Computed values

crystal, space group, case, theory, remark, ΔEf [eV]
MoWO6, P4mm, "neutral W vacancy, 32-atom cell, from the pure elements", DFT (PBEsol), doubtful: it includes the strain energy of another functional's geometry, 18.5
tetragonal zirconium silicon telluride, P4/nmm, "neutral B in an interstitial position (B(i)), 24-atom cell, from the pure elements", DFT (PBEsol), -, 2.2
rhombohedral Cs2ClI, R-3m, "neutral missing Cs atom (VCs), 28-atom cell, from the pure elements", MACE-MPA-0 (machine-learned potential), -, 2.2
trigonal hafnia, P-3m1, "neutral missing O atom (VO), 27-atom cell, O-rich", r2SCAN+D3(BJ), -, 7.4
In3GaTeSe3, P3m1, "neutral Se vacancy (site 3 of 3), 32-atom cell, from the pure elements", PBE+D3(BJ), doubtful, 2.3
trigonal Ga2AlAs3, P3m1, "neutral antisite Al on the Ga sublattice (AlGa) (site 2 of 2), 24-atom cell, from the pure elements", revPBE, doubtful: it includes the strain energy of another functional's geometry, -0.3
rhombohedral SnPbSSe, R3m, "neutral antisite Pb on the S sublattice (PbS), 28-atom cell, from the pure elements", PET-OMAD-S (machine-learned potential), -, 2.2
orthorhombic GeSi3O8, Cmmm, "neutral missing Si atom (VSi) (site 1 of 2), 24-atom cell, from the pure elements", MACE-MPA-0 (machine-learned potential), -, 13.5
tetragonal Zr3TiO8, I-42m, "neutral missing O atom (VO) (3-fold site), 24-atom cell, from the pure elements", SevenNet-l3i5 (machine-learned potential), -, 5.8
monoclinic In3Ga4AlAs8, Pm, "neutral antisite Al on the Ga sublattice (AlGa) (site 4 of 4), 32-atom cell, from the pure elements", TPSS, doubtful: it includes the strain energy of another functional's geometry, -0.3
orthorhombic PtSi, Pnma, "neutral Si-on-Pt antisite, 32-atom cell, Pt-rich", DFT (PBE), -, 4.4
orthorhombic LiCH3S3, Pna2_1, "neutral missing C atom (VC), 64-atom cell, from the pure elements", PBE+D4, doubtful: it includes the strain energy of another functional's geometry, -0.3